DFT results

Task: estimate the transition-state theory on r2SCAN+rVV10 result for the reaction N-H* + HfCl4 → N-HfCl3* + HCl at a full inhibitor layer of methanesulfonic acid (bound by MeSO3H + NH2* → CH3SO3* + NH3; 3.4 per nm²) on amorphous Si3N4 with 4.3×10¹⁴ cm⁻² NH2 and 4.3×10¹⁴ cm⁻² NH (1.16 nm² supercell, gas pressure 10 Pa) (remark: not checked against measurements; its edge-sharing tetrahedra may be unusually reactive; one patch of a glass that a learned potential made; the slab has a lower form; with estimated vibrations).
Answer: log10 A (s⁻¹), reaction from the adsorbed state, 250 °C 13.1 and log10 of the forward rate constant from the adsorbed state (s⁻¹) at 250 °C -8.1

Q: What does r2SCAN ΔSCF give for a carbon–gallium defect pair (C_O–Ga_i) in β-gallia (space group #12) (charge +3, on the Ga site with 4 O at 1.84 to 1.87 Å and the O site with 3 Ga at 1.84 to 1.94 Å, atom: O with 1 C at 1.56 Å and 3 Ga at 1.98 to 2.17 Å, 1.6 Å from the defect) (remark: such values missed their lab check)?
A: The ΔEB(O 1s) relative to the same site in the perfect lattice is 2.66 eV, the O 1s core-level binding energy shift relative to the average over O sites in the perfect crystal is 2.78 eV, the initial-state component of the oxygen 1s XPS chemical shift, referenced to the same crystallographic site in the defect-free host is 3.11 eV and the final-state term of the O 1s CLS (referenced to the equivalent site in the defect-free bulk) is -0.45 eV.

Q: What does rev-vdW-DF2 give for trinickel nitride (Ni3N) (space group #182)?
A: The cell volume per atom is 10 A^3/atom.

Task: estimate the DFT (r2SCAN) result for interstitial Ti in 4H-SiC (space group P63mc) (net spin 0 μB at charge +4 and 1 μB at charge +3) (remark: an unsure charge correction; one charge would lose its carrier to a band).
Answer: ΔQ in the one-dimensional configuration coordinate diagram (+4/+3) 1.08 amu^½ Å and largest single-atom relaxation between charge states +4 and +3 0.11 angstrom

Q: What does r2SCAN+rVV10 give for a free-standing Hf0.5Zr0.5O2 slab (parent phase: polar orthorhombic Pca21, orientation: (011), cation layers: 8) (polarization along the c axis, alternating Hf/Zr layers, coverage of 3 HF per 37 Å² on each surface) (remark: not checked against measurements)?
A: The interlayer relaxation between cation layers 7 and 8 relative to the bulk (numbered from the positive polar surface) is -1.8 %.

Q: What does optB88-vdW on rev-vdW-DF2 geometries give for an ordered monolayer of the phosphonic acid C18H39O3P (R-PO(OH)2 → RPO3* + H2, R = octadecyl) on bare W(110) (4.72 molecules per nm², 1 per cell) (remark: this kind of calculation missed its lab check; such changes were mostly too negative; noisy by about 0.05 eV)?
A: The work function shift ΔΦ on coating is -1.66 eV.

Q: What does LAK on r2SCAN geometries give for a Ga atom (bonded to 4 O; 3.68 Å from the defect) at interstitial H (charge -1; as a hydroxyl; nearest metals Ga at 2.4 Å, Ga at 2.7 Å, In at 2.7 Å, Ga at 2.9 Å and Ga at 3.6 Å) in amorphous indium gallium oxide with an atomic In:Ga ratio of 1:5 (remark: such values missed their lab check; a learned potential made the glass; metals trap two of the electrons, and in HSE06 such forms are almost never as stable as charge +1; includes a lasting rearrangement of the glass)?
A: The ⁷¹Ga QCC (C_Q) is 15.6 MHz.

Q: What does PBE0-D3(BJ) give for the gas-phase reaction Hf(tBu)(NMe2)3 → HfH(NMe2)3 + Me2C=CH2?
A: The magnitude of the imaginary frequency at the transition state is 287 cm⁻¹, the breaking C-H bond length in the transition state is 1.783 angstrom, the breaking Hf-C bond length in the transition state is 2.530 angstrom and the Hf···H separation in the TS structure for the nascent bond is 1.888 angstrom.

Task: estimate the HSE06 ΔSCF on r2SCAN+rVV10 geometries result for a surface Hf atom (bonded to 6 O, and to F of the adsorbate; 1.5 Å below the adsorbate-free surface's top heavy atom; one of 2 alike) beside reacted XeF2 (split into Xe (on Hf) and 2 × F (on Hf)) on hydroxylated monoclinic HfO2(-111), with 2.3 terminal OH and 2.3 bridging OH per nm² (coverage 0.76 per nm²) (remark: its lab check passed, but had no case like this; other products may be lower; less sure for a transition metal in a compound).
Answer: hafnium 4f7/2 core-electron binding energy shift (ΔCEBE) from the same level in the substrate 0.03 eV

Q: What does DD-RSH-CAM give for zinc-site germanium (GeZn) in zinc blende ZnTe?
A: The shortest Ge–Zn separation, defect charge -2 is 2.44 angstrom and the Δr(Ge) from the lattice site, q = -2 is 0.93 angstrom.

Q: What does CCSD(T)//ωB97X-D3(BJ) give for the gas-phase dissociation GeF2(NH2) → GeF(NH2) + F (remark: not checked against measurements)?
A: The BDE(0 K) is 3.12 eV.

Task: estimate the PBEsol (partly with r2SCAN force constants) + T-matrix and Boltzmann transport result for phosphorus-site chlorine (ClP) in zinc blende gallium(III) phosphide (space group #216) (q = +2, defect density 1×10²⁰ cm⁻³, without phonon-carrier scattering) (remark: the same calculation in r2SCAN missed its lab check on dopants that give free carriers).
Answer: average phonon-defect scattering rate at 0.5 THz due to the mass difference only 4.5e-05 ns⁻¹, average phonon-defect scattering rate at 1 THz due to the mass difference only 0.00080 ns⁻¹, average phonon-defect scattering rate at 1.5 THz due to the mass difference only 0.0050 ns⁻¹, average phonon-defect scattering rate at 2 THz due to the mass difference only 0.025 ns⁻¹ and average phonon-defect scattering rate at 3 THz due to the mass difference only 0.19 ns⁻¹

Q: What does r2SCAN-D4//ωB97X-D3(BJ) give for the gas-phase reaction SiCl(CH3)3 + SiH(OSiH3)3 → Si(CH3)3(Si(OSiH3)3) + HCl (second reactant: a molecular model of a hydride; surface modeled: silica) (remark: not checked against measurements)?
A: The activation enthalpy ΔH‡ at 298 K for the singlet pathway from isolated reactants is 206.6 kJ/mol.

Task: estimate the CCSD(T)//PBE0-D3(BJ) result for the gas-phase reaction SnCl2 + HF → SnFCl + HCl (remark: not checked against measurements).
Answer: enthalpy change of the reaction at 298 K 23.2 kJ/mol

Q: What does harmonic transition-state theory on r2SCAN+rVV10//rev-vdW-DF2 give for Cl atom transfer from adsorbed NbCl3 to the Si-terminated NbSi2(10-12) surface, leaving NbCl2* (remark: the same calculation in rev-vdW-DF2 missed its lab check on barriers; the surface itself rearranges)?
A: The log10 of the forward rate constant in s⁻¹ at 200 °C is 7.4, the log10 of the forward rate constant in s⁻¹ at 300 °C is 8.4, the log10 of the forward rate constant in s⁻¹ at 400 °C is 9.0 and the log10 kb (s⁻¹ per site, unit coverages) at 300 °C is 9.3.

Q: What does transition-state theory on r2SCAN+rVV10 give for the reaction SiH2Cl2(g) → SiH2Cl* + Cl* (dissociative adsorption; the two halves go to the two atoms of one dimer) at whichever two nearby dimer atoms give the lowest path (bare Si and bare Si) on clean silicon (001) 2×1 surface under an equibiaxial in-plane strain of −3.0% (A = 2.22 nm² per surface cell) (remark: this method missed its lab check on barriers)?
A: The log₁₀ of the rate of crossing the barrier from the gas, per free site, in s⁻¹, at p = 1 Torr and T = 400 °C is 3.0, the log₁₀ of the rate of crossing the barrier from the gas, per free site, in s⁻¹, at p = 1 Torr and T = 600 °C is 2.6, the log₁₀ of the rate of crossing the barrier from the gas, per free site, in s⁻¹, at p = 1 Torr and T = 800 °C is 2.4, the log₁₀ of the rate of crossing the barrier from the gas, per free site, in s⁻¹, at p = 1 Torr and T = 1000 °C is 2.3, the log k (base 10, s⁻¹) referenced to the adsorbed state, T = 400 °C is 11.1 and the log k (base 10, s⁻¹) referenced to the adsorbed state, T = 600 °C is 11.3.